Computed values

crystal	space group	method	computed optical bandgap mismatch relative to a target of 5.2 eV [eV]
KLaO2	R-3m	derived from G0W0 with the Bethe-Salpeter equation (from r2SCAN)	0.02
Ba$_{2}$HfZrO$_{6}$	Fm$\bar{3}$m, cubic	derived from G0W0 with the Bethe-Salpeter equation (from r2SCAN)	0.25
ordered K$_{0.5}$Li$_{1.5}$S	P4/nmm, tetragonal	derived from G0W0 with the Bethe-Salpeter equation (from r2SCAN)	0.07
LiHS	Ama2, orthorhombic	derived from G0W0 with the Bethe-Salpeter equation (from r2SCAN)	0.31
tetragonal YOCl	-	derived from G0W0 with the Bethe-Salpeter equation (from r2SCAN)	1.55